DFT results

At the r2SCAN (VASP) level, aluminum on a scandium site at an antiphase domain boundary lying on (111) in scandium trialuminide (Pm-3m, No. 221) (shift vector (1/2)[1-10], taking its bulk site as zero) (remark: not checked against measurements; the reference site may not be converged) shows a site energy (1.2 Å from the fault's middle, beside 11 Al and 1 Sc) of -0.821 eV, a site energy (3.5 Å from the fault's middle, beside 12 Al) of -0.166 eV, a site energy (5.9 Å from the fault's middle, beside 12 Al) of -0.034 eV and a site energy (8.3 Å from the fault's middle, beside 12 Al) of -0.049 eV.